DFT results

r²SCAN-D4//PBE0-D3(BJ) run on the gas-phase reaction Rh(thd)(cod) + H2 → RhH(cod) + Hthd, cod: 1,5-cyclooctadiene, thd: 2,2,6,6-tetramethyl-3,5-heptanedionato (remark: not checked against measurements) finished: enthalpy of reaction at 298 K = 183.1 kJ mol⁻¹
CCSD(T)//PBE0-D3(BJ) run on the gas-phase reaction SiF2I2 → SiF2I + I finished: enthalpy of reaction at 298 K = 308.7 kJ mol⁻¹
rev-vdW-DF2//PBE0-D3(BJ) run on gas-phase reaction AlHF2 → AlF + HF (remark: the same calculation in ωB97M-V missed its lab check) finished: enthalpy of reaction at 298 K = 222.2 kJ mol⁻¹
r²SCAN-D4//PBE0-D3(BJ) run on gas-phase reaction Al(C2H5)2(EtCp) → Al(EtCp) + CH3CH2CH2CH3 (remark: not checked against measurements) finished: enthalpy of reaction at 298 K = 34.7 kJ mol⁻¹